Simulation summary

Compound  Symmetry  Functional  m$_{e}$* [m0]
HfSnTe₄  No. 36  r²SCAN  0.41